Computed values

According to r2SCAN, the C_{As}–Si_{Al} pair in AlAs (charge 0, C3v symmetry, local vibrational mode: the highest of 5 found about its light atoms, mainly a stretch of Si-C) (remark: further local modes may be missing) has a fraction of the mode's kinetic energy localized on the defect's C atom of 0.82, a fraction of the mode's kinetic energy localized on the defect's Si atom of 0.15 and a vibration angle of the defect's C atom from a ⟨111⟩ direction of 0 degrees.
At the r2SCAN level, the V_{Ge}–F_{i} pair in Ge (at the measured lattice, charge -1, C1 but nearly Cs symmetry, local vibrational mode: the only one, mainly a stretch of Ge-F) (remark: the ground state's spin is unsure; another spin is lower in r2SCAN) shows a fraction of the mode's kinetic energy localized on the defect's F atom of 0.81, a kinetic energy fraction of the mode localized on a Ge neighbor at 1.80 Å from the defect F of 0.18 and a vibration angle of the defect's F atom from a ⟨111⟩ direction of 7 degrees.
According to r2SCAN, interstitial N next to interstitial N in wurtzite GaN (P63mc) (charge 0, C1 symmetry, local vibrational mode: the 5th highest of 7 found about its light atoms, shared by the defect's N and N, in a phonon gap) has a fraction of the mode's kinetic energy on the other of the two defect N atoms of 0.40, a kinetic energy distribution (KED) fraction for one nitrogen atom in the vicinity of the defect of 0.30, a kinetic energy distribution (KED) fraction for one of the two N atoms in the defect of 0.12, a kinetic energy fraction of the mode localized on a Ga neighbor at 2.03 Å from the defect N of 0.04 and an angle of the mode eigenvector to the crystallographic c axis at the second of the defect's two nitrogen atoms of 68 degrees.
According to r2SCAN, Be_{Si} in 4H-SiC (4H polytype, charge -2, C3v symmetry, local vibrational mode: the highest of 3, mostly of atoms other than the defect's Be, in a phonon gap) has a maximum kinetic energy distribution (KED) fraction among the 3 carbon atoms 1.90 Å from the defect's beryllium of 0.16, a kinetic energy fraction of the mode localized on a C neighbor at 1.91 Å from the defect Be of 0.16, a kinetic energy fraction of the mode localized on the 2nd largest contributor of the 3 C neighbors at 1.90 Å from the defect Be of 0.14 and a mode KE fraction on one C at 1.90 Å from defect Be (3rd highest of 3 values) of 0.13.
At the r2SCAN level, the Ga_{As}–N_{As} pair in GaAs (charge 0, Cs symmetry, local vibrational mode: the 3rd highest of 3) (remark: the ground state's spin is unsure; another spin is lower in r2SCAN) shows a fraction of the mode's kinetic energy localized on the defect's N atom of 0.94, a kinetic energy fraction of the mode localized on a Ga neighbor at 2.06 Å from the defect N of 0.02 and a vibration angle of the defect's N atom from a ⟨100⟩ direction of 26 degrees.
At the r2SCAN level, Al on Ti's site next to N on O's site in anatase TiO2 (I41/amd) (charge +1, C1 but nearly Cs symmetry, local vibrational mode: the only one, mainly a stretch of O-N) shows a fraction of the mode's kinetic energy localized on the defect's N atom of 0.50, a normalized kinetic energy distribution (KED) weight in the mode for a neighboring O atom 1.34 Å away from the defect's N of 0.48 and an angle between the c axis and the displacement of the defect N atom of 21 degrees.
At the r2SCAN level, the N_{Te}–V_{Te} pair in ZnTe (charge +1, Cs symmetry, local vibrational mode: the 5th highest of 6 found about its light atoms, mostly of atoms other than the defect's N, in a phonon gap) (remark: the structure may be metastable in r2SCAN; further local modes may be missing) shows a kinetic energy fraction of the mode localized on a Zn neighbor at 1.93 Å from the defect N of 0.20, a fraction of the mode's kinetic energy on a nearby Zn atom (larger contribution of 2 such atoms) of 0.07, a mode kinetic energy fraction on the smaller contributor of 2 nearby Zn atoms of 0.07, a kinetic energy fraction of the mode localized on a Zn neighbor at 2.01 Å from the defect N of 0.06, a greater of the fractional contributions to the mode kinetic energy from the 2 Zn neighbours 1.99 Å away from the N of the defect of 0.06 and a lesser of the fractional contributions to the mode kinetic energy from the 2 Zn neighbours 1.99 Å away from the N of the defect of 0.04.